Formula  Symmetry  Functional  Remark  Heat of formation [eV atom⁻¹]
rhombohedral BaZnAl₂  R3̄m, #166  PBEsol+D3(BJ)  doubtful: it includes the strain energy of another functional's geometry  -0.11